r2SCAN predicts that AlF3 [P4/nmm] has an electronic permittivity of 1.85, a lowest optical vibration at Γ of 13 cm⁻¹ and a highest vibration at Γ, with the longitudinal shift of 822 cm⁻¹. r2SCAN gives NaZnAlS3 [Cc] an electronic permittivity of 4.21, a lowest optical vibration at Γ of 77 cm⁻¹ and a highest vibration at Γ, with the longitudinal shift of 522 cm⁻¹. PBEsol+U gives K5MnZrNbO5F6 [P4] an electronic permittivity of 3.20, a lowest optical vibration of 44 cm⁻¹, a highest vibration at Γ, with the longitudinal shift of 859 cm⁻¹, a largest principal refractive index of 1.86 and a largest principal Born charge of Zr of 7.58 e. r2SCANh predicts that BaPbTi2O6 [P63mc] has an electronic permittivity of 5.44, a lowest optical vibration at Γ of -23 cm⁻¹ and a highest vibration at Γ, with the longitudinal shift of 825 cm⁻¹. PBEsol predicts that BaGa3AlThN6 [P1] has an electronic permittivity of 6.78, a lowest optical vibration at Γ of 71 cm⁻¹, a highest vibration at Γ, with the longitudinal shift of 809 cm⁻¹ and a mean frequency of the polar vibrations of 173 cm⁻¹. r2SCAN gives Sr18NiTi8O36 [Fmmm] an electronic permittivity of 4.80, a lowest optical vibration at Γ of 50 cm⁻¹, a highest vibration at Γ, with the longitudinal shift of 826 cm⁻¹, a static birefringence of 3.56 and a lowest polar vibration of 54 cm⁻¹. r2SCAN predicts that scandium disilicate (Sc2Si2O7) [P2_1/c] has an electronic permittivity of 3.37, a lowest optical vibration at Γ of 97 cm⁻¹ and a highest vibration at Γ, with the longitudinal shift of 1237 cm⁻¹. r2SCAN gives Ba2Zn5O7 [Pmn2_1] an electronic permittivity of 4.20, a lowest optical vibration at Γ of 18 cm⁻¹, a highest vibration at Γ, with the longitudinal shift of 663 cm⁻¹ and a mean frequency of the polar vibrations of 192 cm⁻¹.